Calculated properties

a-InGaZnO4 model prepared by cooling at 270 K/ps, In atom (bonded to 6 O; 2.84 Å from the defect) at interstitial H (charge +1; as a hydroxyl; nearest metals Zn at 2.5 Å, In at 2.8 Å, In at 2.8 Å, Ga at 3.0 Å and In at 3.1 Å) by LAK on r2SCAN geometries (remark: such values missed their lab check, which had only other elements; a learned potential made the glass; the sign means little, as η is near 1) => ¹¹⁵In NQCC (C_Q) 119 MHz
β-gallium oxide (C2/m, #12), point defect O(i), charge +1, spin 1/2, about C1 symmetry, nucleus: Ga with 6 O at 1.92 to 2.06 Å, 2.94 Å from the atom with the most spin by PBEsol on HSE06 geometries => ⁶⁹Ga nuclear quadrupole coupling eQV_zz/h -10.5 MHz, site spin magnetisation (Voronoi-cell integration) -0.002 electrons